Crystal; Space group; System; Method; Remark; Result; experiment
orthorhombic Ba2CoSe2O6Cl2; Pnnm, #58; uniaxial strain ∥ [010]: -1.5%; PBEsol; doubtful; reciprocal of the direction-averaged inverse hole effective mass 6.351 m0; -
tetragonal TlS; I4/mcm, #140; -; PBE; -; calculated E_g (direct) 0.975 eV; TlS (α-NaFeO2 type, R-3m): optical gap = 1.0 eV (normal conditions, approximate, optical absorption)
MoSSe; -; freestanding sheet; PBE0@PBE; doubtful; electron affinity χ 3.6 eV; -
rhombohedral InGa4AlP6; R3, #146; -; GFN1-xTB (tight binding); -; cell volume per atom 23 Å3/atom; -
hexagonal WPdGe; P-62m, #189; -; PET-OMAD-S (machine-learned potential); without LO-TO splitting; highest optical phonon frequency at Γ 295 cm^-1; -
CsCl-type AlRu; -; uniaxial strain ∥ [111]: -1%; PBEsol; without LO-TO splitting; highest optical phonon frequency at Γ 338 cm^-1; -
cubic VMn3N; Pm-3m, #221; -; SevenNet-l3i5 (machine-learned potential); -; lowest ω_opt(Γ) (< 0 if imaginary) -130.3 cm^-1; -
trigonal CoZr3Ni2Si3; P3m1, #156; -; vdW-DF-C09; -; calculated E_gap 0.0 eV; -